Pd3Ag2Au3 (I-4m2) by DFT (r2SCAN) → magnetic moment per atom 0.00 Bohr magnetons per atom